Calculated properties

Formula & Symmetry & System & Method & Remark & Result & experiment \\
\hline
WGeSi & Fmm2 & (010) face, 14.0 Å thick film & PBE & - & average nearest-neighbor distance 2.577 Å; slab thickness d between the centres of the outermost atoms 12.24 Å; smallest interatomic separation 2.520 Å & - \\
MnP-type nickel monosilicide & Pnma & (001) face, 11.1 Å thick film & PET-OMat-S (machine-learned potential) & - & surface energy σ 1.8 J/m2 & - \\
InSbY3Al3N8 & Pm & - & PBE & doubtful: the cell and its end members may not have kept one structure & energy of mixing ΔE_mix (reference states: In2Y3Al3N8 and Sb2Y3Al3N8, both in space group Pm) -5.173 meV per atom & - \\
Sn2GeSiO8 & P2 & indium at the germanium position, 1 of 4 replaced & HSE06 & - & calculated maximum gap around the Fermi energy 3.310 eV; calculated highest occupied to lowest unoccupied eigenvalue gap 0.123 eV; total magnetic moment per cell 1 Bohr magnetons; largest local spin magnetic moment μ_spin 0.157 Bohr magnetons & - \\
SbAsI6 & R3 & - & PBE+D3(BJ) & - & direction-averaged optical dielectric constant 8.144; directionally averaged long-wavelength refractive index 2.854 & - \\
β-RuP4 & P-1 & (001) surface, 11.6 Å film & LDA & - & average nearest-neighbor distance 2.203 Å; slab thickness d between the centres of the outermost atoms 10.66 Å; smallest interatomic separation 2.174 Å & - \\
Al3Co & Pm-3m & - & PBEsol & - & DOS within ~0.4 eV of E_F 0.394 states/eV per atom; VRH shear modulus G 67.28 GPa; Hill-averaged Young's modulus 173.4 GPa; ω_max(Γ) of the simulation cell 407.2 1/cm; enthalpy of mixing ΔH_mix with respect to pure Fm-3m aluminum and Fm-3m cobalt -205.5 meV per atom; ν_H 0.288 & - \\
bismuth telluride (Bi2Te3) & R-3m & isolated sheet, 1-layer-thick film & PBE+D3(BJ) & - & cleaving energy 0.5 J/m2 & - \\
WZ indium arsenide & - & (10-10) face, 7.4 Å thick film & r2SCAN+rVV10 & doubtful: it includes the strain energy of another functional's geometry & surface energy σ 0.6 J/m2 & InAs (F-43m): surface energy 0.43 J/m² (single crystal, (110) face, indentation) \\
Pd7Se2 & P21/c & (010) surface, 8.0 Å film & LDA & - & electron work function 5.2 eV & - \\
cobalt disilicide (CoSi2) & - & thin film exposing the (111) face, approximately 12 Å thick, with Ti on the outermost Si sites & PBE & - & average nearest-neighbor distance 2.318 Å; distance between the outermost atomic planes 11.14 Å; distance from a substituent to the closest unsubstituted atom of the slab 2.388 Å & - \\
AlGa5Se3S3 & - & neutral Se-on-Ga antisite (next to 1 Al, 2 S and 1 Se) in a sheet, 36-atom cell, from the pure elements & PBE & doubtful: it includes the strain energy of another functional's geometry & formation energy 1.9 eV & - \\
wurtzite aluminum nitride & - & (10-10) face, 10.8 Å thick film & PBEsol+D3(BJ) & - & conduction band minimum below the vacuum level 3.0 eV & AlN (wurtzite, P63mc): electron affinity 1.9 eV (298 K) \\
Sr5CdO6 & Pmmm & - & PBEsol & - & volume per atom 16 Å³ per atom & - \\
GeSi7 & Pm & neutral Si vacancy (site 3 of 7), 32-atom cell & r2SCAN & doubtful: the moment doesn't fit the electron count, so bands are partly filled on this k-mesh & total magnetic moment per cell 1.856 Bohr magnetons; largest local spin magnetic moment μ_spin 0.219 Bohr magnetons & - \\
HfCoNiSi2 & I-4m2 & gallium at the silicon position, 1 of 10 replaced & PBEsol & doubtful & total magnetic moment per cell 1.181 Bohr magnetons & - \\